Calculated properties

compound; space group; theory; total magnetic moment per atom [Bohr magnetons per atom]
monoclinic Ba3Zn3N4; C2/m; r2SCAN meta-GGA; 0.00